Calculated properties

## ScZr3 (space group P63/mmc, No. 194)
DFT-LDA results
density: 6.09 g/cm³
energy above competing phases: 3 meV/atom
states at Fermi level: 0.72 per eV per atom

## Ho2MgGe2 (space group P4/mbm, No. 127)
r2SCAN meta-GGA results
density: 7.60 g/cm³
energy above competing phases: -27 meV/atom
states at Fermi level: 0.25 per eV per atom

## Y15TiGe16O56 (space group Cm)
r2SCAN meta-GGA results
density: 5.89 g/cm³
energy above competing phases: 12 meV/atom
cohesive energy: 6.09 eV/atom

## Rh16W7SbO48 (space group Fmmm, No. 69), ISPIN = 1
r2SCAN meta-GGA results
density: 8.17 g/cm³
cohesive energy: 5.38 eV/atom
states at Fermi level: 0.23 per eV per atom

## ScCuZn (space group Amm2, No. 38)
r2SCAN meta-GGA results
density: 6.19 g/cm³
energy above competing phases: 12 meV/atom
cohesive energy: 3.46 eV/atom
states at Fermi level: 0.61 per eV per atom

## HfSnO4 (space group P2/c)
r²SCAN+rVV10 results
density: 8.34 g/cm³
energy above competing phases: 33 meV/atom
cohesive energy: 6.47 eV/atom

## TaNbSe (space group P4/nmm, No. 129)
vdW-DF-cx results
density: 10.65 g/cm³
energy above competing phases: -6 meV/atom
states at Fermi level: 0.54 per eV per atom

## InSiAs (space group Imm2, No. 44)
r²SCAN+rVV10 results
density: 4.80 g/cm³
energy above competing phases: 93 meV/atom
cohesive energy: 3.66 eV/atom

## Ca4Ti3O10 (space group Pbca)
r2SCAN meta-GGA results
density: 3.88 g/cm³
energy above competing phases: 7 meV/atom
cohesive energy: 6.40 eV/atom

## Pd8As2P (space group C2/m, No. 12)
r2SCAN meta-GGA results
density: 10.31 g/cm³
energy above competing phases: 28 meV/atom
cohesive energy: 4.21 eV/atom
states at Fermi level: 0.28 per eV per atom

## Li2CdCl4 (space group Imma)
r2SCAN meta-GGA results
density: 2.95 g/cm³
energy above competing phases: -1 meV/atom
cohesive energy: 3.12 eV/atom

## gallium(III) nitride (GaN)
r²SCAN+rVV10 results
density: 6.15 g/cm³
energy above competing phases: -690 meV/atom
cohesive energy: 4.63 eV/atom
experiment: density 6.07 g/cm³ (hexagonal), cohesive energy 206 kcal/mol

## CdAl4As4S (space group R3m, No. 160)
r²SCAN+rVV10 results
density: 3.97 g/cm³
energy above competing phases: -11 meV/atom
cohesive energy: 3.82 eV/atom

## tetragonal barium cyanamide
r2SCAN meta-GGA results
density: 4.51 g/cm³
energy above competing phases: -430 meV/atom
cohesive energy: 5.75 eV/atom
experiment: BaCN2 (orthorhombic, Pn21a or Pnma): density 3.11 g/cm³ (single crystal, X-ray density, X-ray diffraction)

## 1T-tantalum(IV) sulfide (space group P-3m1, No. 164)
r²SCAN+D4 results
density: 6.87 g/cm³
energy above competing phases: 23 meV/atom
states at Fermi level: 0.50 per eV per atom
experiment: density 7.16 g/cm³ (1s, x-ray)

## α-copper(II) pyroarsenate
r2SCAN meta-GGA results
density: 4.67 g/cm³
energy above competing phases: 2 meV/atom
cohesive energy: 4.15 eV/atom
experiment: Cu2As2O7 (monoclinic): density 4.67 g/cm³

## wolframite-type magnesium tungsten oxide (space group P2/c, No. 13)
r²SCAN+rVV10 results
density: 6.98 g/cm³
energy above competing phases: -110 meV/atom
cohesive energy: 6.28 eV/atom
experiment: density 6841 kg/m³

## In2AsSe (space group P4/mmm, No. 123)
GGA-PBEsol results
density: 6.85 g/cm³
energy above competing phases: 38 meV/atom
states at Fermi level: 0.23 per eV per atom

## PrNiIn4 (space group Cmcm, No. 63)
r²SCAN+rVV10 results
density: 8.20 g/cm³
energy above competing phases: -6 meV/atom
states at Fermi level: 0.36 per eV per atom

## Th8Pd30Zn2O (space group P4/mmm), no spin
r2SCAN meta-GGA results
density: 12.04 g/cm³
cohesive energy: 5.09 eV/atom
states at Fermi level: 0.212 per eV per atom

## CsMoO2F3 (space group Imma, No. 74)
r²SCAN+rVV10 results
density: 4.27 g/cm³
energy above competing phases: -28 meV/atom
cohesive energy: 4.90 eV/atom
experiment: CsMoO2F3 (phase not stated): density 4.21 g/cm³ (X-ray density, powder X-ray diffraction)

## InSb3Se6 (space group P21/m, No. 11)
r2SCAN meta-GGA results
density: 5.47 g/cm³
energy above competing phases: 11 meV/atom
cohesive energy: 2.90 eV/atom

## CsSbO3 (space group R-3, No. 148)
r²SCAN+rVV10 results
density: 5.43 g/cm³
energy above competing phases: -1 meV/atom
cohesive energy: 4.19 eV/atom

## Lu2ZrO5 (space group P1, No. 1)
r2SCAN meta-GGA results
density: 8.30 g/cm³
energy above competing phases: 30 meV/atom
cohesive energy: 7.37 eV/atom

## SiTe3 (space group Pnma, No. 62)
r2SCAN meta-GGA results
density: 4.80 g/cm³
energy above competing phases: 75 meV/atom
cohesive energy: 2.88 eV/atom

## InMoO3 (space group P21/m, No. 11)
r²SCAN+U+rVV10 results
density: 6.02 g/cm³
energy above competing phases: 169 meV/atom

## strontium nickel molybdate (Sr2NiMoO6) (space group I4/m, No. 87)
r2SCAN meta-GGA results
density: 5.84 g/cm³
energy above competing phases: -27 meV/atom

## ScPd2In4 (space group P4/mmm, No. 123)
r2SCAN meta-GGA results
density: 8.33 g/cm³
energy above competing phases: 19 meV/atom
cohesive energy: 3.69 eV/atom
states at Fermi level: 0.37 per eV per atom

## LaIn2Bi (space group P4/mmm, No. 123)
r²SCAN+rVV10 results
density: 8.52 g/cm³
energy above competing phases: 19 meV/atom
cohesive energy: 3.65 eV/atom
states at Fermi level: 0.48 per eV per atom

## Ca2PtO4 (space group Cmmm, No. 65)
r2SCAN meta-GGA results
density: 5.59 g/cm³
energy above competing phases: 6 meV/atom
cohesive energy: 5.22 eV/atom

## LaZrN2 (space group R-3m, No. 166)
r2SCAN meta-GGA results
density: 7.33 g/cm³
energy above competing phases: -17 meV/atom
cohesive energy: 6.56 eV/atom
states at Fermi level: 0.27 per eV per atom

## FeGaTeO6 (space group P-31c, No. 163)
r2SCAN meta-GGA results
density: 6.10 g/cm³
energy above competing phases: 76 meV/atom
cohesive energy: 4.45 eV/atom